Simulation summary

With HSE06 on r2SCAN geometries, we obtain for an In atom (with a share of the trapped electrons; neighbours O at 2.10, 2.14 and 2.15 Å; nearest metal In at 2.87 Å; 3.4 Å from the defect) at interstitial H (charge -1; as a hydroxyl; nearest metals Ga at 2.4 Å, Ga at 2.4 Å, Zn at 2.6 Å, Zn at 3.1 Å and Zn at 3.1 Å) in amorphous InGaZnO4 (a-InGaZnO4) (remark: such values missed their lab check, which had only other elements; a learned potential made the glass; metals trap two of the electrons, and in HSE06 such forms are almost never as stable as charge +1; includes a lasting rearrangement of the glass) a nuclear quadrupole interaction constant C_Q(¹¹⁵In) of -228 MHz and an asymmetry parameter of the nuclear quadrupole interaction of 0.37.
With r2SCAN+rVV10, we obtain for a t-ZrO2 (001) slab in vacuum (P42/nmc, 6 cation layers) (top and bottom surfaces each with 2 additional O bonded as peroxide per 26 Å² in-plane cell, indices in the 3.6 × 3.6 × 5.2 Å basis) (remark: the same calculation in HSE06 missed its lab check; the k-mesh can miss a band edge) an E_vac − E_VBM(bulk) averaged over both surfaces of 8.34 eV.
With GGA-PBEsol, we obtain for polar orthorhombic (Pca2_1) HfO2, Mo on 12.5% of cation sites, compensating cation vacancies on 6.25% of cation sites (fully relaxed, one Hf26Mo4O64 special quasirandom structure (SQS), single-domain, x_1 along the long axis and x_3 along P, with P referenced to fluorite) (remark: not checked against measurements) an elastic constant C11 of 221 GPa, an elastic constant C22 of 297 GPa, an elastic constant C33 of 308 GPa, an elastic constant C23 of 94 GPa, an elastic constant C13 of 58 GPa and an elastic constant C12 of 87 GPa.
Calculations on the gas-phase dissociative electron attachment e⁻ + SiMeF3 → SiMeF2⁻ + F with B2GP-PLYP-D3(BJ)//ωB97X-D3(BJ) (remark: not checked against measurements) yield a thermodynamic threshold (T = 0 K) of 5.48 eV.
Calculations on the reaction N-H* + Ru(tmm)(CO)3 → N-Ru(CO)3(tmm·H)* (Ru(tmm)(CO)3 = tricarbonyl(trimethylenemethane)ruthenium) at a full inhibitor layer of pivalic acid (bound by tBuCOOH + NH2* → C5H9O2* + NH3; 3.4 per nm²), less one molecule per cell, on a-Si3N4 with 4.3 NH2/nm² and 4.3 NH/nm² (supercell area of 1.16 nm²) with r2SCAN+rVV10 (remark: not checked against measurements; from a constrained structure, not a true saddle; its edge-sharing tetrahedra may be unusually reactive; one patch of a glass that a learned potential made; the slab has a lower form) yield an apparent activation energy relative to the separated reactants of 1.42 eV, an activation barrier from the adsorbed state of 2.14 eV and a ΔE_TS = E_TS(with inhibitor) − E_TS(without inhibitor), best site on each surface of 1.04 eV.
With DD-r2SCAN, we obtain for a vacant N site in BN (No. 216) (ground-state structure at each charge state q) (remark: not checked against measurements) a one third of the trace of the isotropic elastic dipole tensor, Tr(P)/3, in the +1 charge state with the Fermi energy at the valence-band edge (positive if the defect expands the lattice) of -2.1 eV.
With RPBE//rev-vdW-DF2, we obtain for bond scission in CH2NH* to give CH2* and NH* on ZrSi2(021) with Si termination (axis convention c < a < b) (remark: not checked against measurements) a ΔE of reaction with adsorbates at infinite separation of -0.88 eV.
With rev-vdW-DF2, we obtain for NH3 on Mo(110) with 1.8 preadsorbed CH2CHCH2 per nm² (A = 1.12 nm²) a minimum adsorbate–surface N–Mo distance of 2.31 Å and a largest N-H bond length inside the adsorbate of 1.03 Å.